Computed values

formula, symmetry, case, theory, result
Pd4Pt2GeSi2, "Amm2, orthorhombic", -, DFT-PBE, incompressibility 160 GPa
Al4CuTi, "I4/mmm, tetragonal", "Ge atom occupying an Al lattice site, 1 of 16 replaced", PET-OMAD-S (machine-learned potential), substitution energy -0.7 eV